DFT results

- Sb₂S₃ in R3̄m: r2SCAN and r2SCAN+rVV10 εs 148.0 [expt.: Sb2S3 (stibnite, Pnma): static permittivity 15 (in the basal plane, 298 K, at 1 kHz)]
- IrCa₃O₆ in P2₁/c, calculated at 300 K: r2SCAN a-axis phonon thermal conductivity κph 2.9 W/m-K, κL along b 3.1 W/m-K, c-axis lattice thermal conductivity 3.2 W/m-K
- Sr₂OTe in P4/nmm, calculated at 600 K: r2SCAN+rVV10 single-grain lattice thermal conductivity κl (a axis, 100 nm grain) 2.2 W/m-K, intragranular κ_lat along the b axis (grain size 100 nm) 2.2 W/m-K, single-grain lattice thermal conductivity κl (c axis, 100 nm grain) 1.3 W/m-K
- Cu2ZnSnS4 in P-42c: r2SCAN 298 K rms displacement ⟨u_c²⟩^(1/2) of copper atoms 0.123 Å, root-mean-square displacement of copper perpendicular to the c axis at 298 K 0.124 Å, 298 K rms displacement ⟨u_c²⟩^(1/2) of zinc atoms 0.107 Å, root-mean-square displacement of zinc perpendicular to the c axis at 298 K 0.107 Å, 298 K rms displacement ⟨u_c²⟩^(1/2) of tin atoms 0.090 Å, root-mean-square displacement of tin perpendicular to the c axis at 298 K 0.091 Å
- LaSb₃O₉ in Cmcm: r2SCAN averaged La self-IFC 149 N/m, averaged Sb self-IFC 587 N/m, averaged O self-IFC 241 N/m
- Pd₃MnO₈ in R3̄m: r2SCAN and HSE06 vibrational frequency with the highest IR intensity 524 cm⁻¹, IR intensity of the most intense mode 3438 km/mol, total infrared intensity 9844 km/mol, maximum polar LO phonon wavenumber 662 cm⁻¹
- CsSnS3 in P-1: r2SCAN+rVV10 √⟨u_a²⟩ of S at 298 K 0.129 Å, √⟨u_b²⟩ of S at 298 K 0.195 Å, 298 K rms displacement ⟨u_c²⟩^(1/2) of sulfur atoms 0.152 Å
- TiCaSrO₄ in I4mm: r2SCAN electron Fröhlich coupling constant 3.03, polaronic binding energy of a conduction electron 208 meV, hole Fröhlich coupling constant 4.21, polaronic binding energy of a hole 304 meV, average ħω_LO 67 meV